Simulation summary

1. a free-standing (001) film of 6 cation layers cut from polar orthorhombic (Pca21) HfO2, polar axis c, with 1 HCl taken up on each face per 26 Å² cell, faces named by its polarization as cut: r2SCAN+rVV10 (remark: not checked against measurements; the film left that phase as it relaxed, and what it became depends on the search) layer-averaged bond length for cation layer 1 (layer 1 at the positive polar face) 2.148 angstrom, layer-averaged bond length for cation layer 2 (layer 1 at the positive polar face) 2.120 angstrom, layer-averaged bond length for cation layer 3 (layer 1 at the positive polar face) 2.123 angstrom, layer-averaged bond length for cation layer 4 (layer 1 at the positive polar face) 2.123 angstrom, layer-averaged bond length for cation layer 5 (layer 1 at the positive polar face) 2.123 angstrom, layer-averaged bond length for cation layer 6 (layer 1 at the positive polar face) 2.104 angstrom
2. free-standing ZrO2 slab (parent phase: monoclinic P21/c, orientation: (001), cation layers: 2), clean surface: r2SCAN+rVV10 (remark: not checked against measurements; it may have no barrier to the lower form; only metastable) average bond length in cation layer 1 from the surface (averaged over both surfaces) 2.062 angstrom